DFT results

crystal  symmetry  case  method  calculated bandgap [eV]
tetragonal LaPdGeP  P4/nmm  (100)-oriented surface, 10.4 Å film  HSE12s  0.00
trigonal Hf₂SnSe₆  P3̄1m  isolated sheet, 3 layers  rVV10  0.00
monoclinic VTeSe₄  C2/m  isolated sheet, 4 layers  DFT-LDA  0.00
monoclinic HgGa₂Se₂  C2/m  (010)-oriented surface, 5.6 Å film  HSE06 hybrid DFT  1.30
orthorhombic Zr₂Fe₈Si₃Ge  Amm2  -  HSE06 hybrid DFT  0.00
monoclinic BaIn₃Bi₂  C2/m  (001)-oriented surface, 7.9 Å film  DFT (PBEsol)  0.00
hexagonal Hf₄AuGeN₂  P6̄m2  (112̄0)-oriented surface, 8.0 Å film  N12  0.00
ZnWO₄  -  (001) surface slab, about 8 Å thick ({101} on the underlying tetragonal axes), with S for the outermost O  HSE06 hybrid DFT  1.98
Tl3ClBr2  Immm  (100) surface, 11.5 Å film  HSE06 hybrid DFT  2.86
ThRhSb  F-43m  (110) surface, 11.7 Å film  r2SCAN+SOC  0.25
HgPF6Br  P1  sheet, 1 layer  r2SCAN+D3(BJ)  2.96
hexagonal VSn₂  P6₂22  (0001)-oriented surface, 7.3 Å film  HSE12  0.00